Crystal; Space group; Case; Functional; Result
LaZr2Zn; P4/mmm; -; r2SCAN+D3(BJ)-ATM; "density of electronic states g(E) within roughly 0.2 eV on either side of the Fermi level 0.632 states/eV per atom; average electron speed at the Fermi level 3.567 10⁵ m/s"
CoPt2; Immm; -; LDA; "density of electronic states g(E) within roughly 0.2 eV on either side of the Fermi level 1.131 states/eV per atom; average electron speed at the Fermi level 3.467 10⁵ m/s; spin polarization P close to the Fermi level -34.74 %; maximum local spin moment 1.858 μB"
La2AsTe; R-3m; -0.5% biaxial strain in the (11-20) plane; r2SCAN+SOC; "density of electronic states g(E) within roughly 0.2 eV on either side of the Fermi level 0.437 states/eV per atom; average electron speed at the Fermi level 5.438 10⁵ m/s; ΔE vs. the undeformed cell 0.593 meV per atom; mean in-plane normal stress in the tension-positive convention -0.597 GPa"
LaCo; R-3m; -; HSE06; "density of electronic states g(E) within roughly 0.2 eV on either side of the Fermi level 0.686 states/eV per atom; average electron speed at the Fermi level 2.338 10⁵ m/s"
V4Rh; C2/m; -; r2SCAN; density of electronic states g(E) within roughly 0.2 eV on either side of the Fermi level 0.786 states/eV per atom
CuInSn; F-43m; -; HSE12; "density of electronic states g(E) within roughly 0.2 eV on either side of the Fermi level 0.301 states/eV per atom; average electron speed at the Fermi level 13.55 10⁵ m/s"
CaZrPd2; P4/mmm; -; HSE06; density of electronic states g(E) within roughly 0.2 eV on either side of the Fermi level 0.478 states/eV per atom
W2AlC; P63/mmc; -0.75% biaxial strain in the (10-10) plane; HSE12s; "density of electronic states g(E) within roughly 0.2 eV on either side of the Fermi level 0.444 states/eV per atom; ΔE vs. the undeformed cell 1.948 meV per atom; mean in-plane normal stress in the tension-positive convention -3.416 GPa"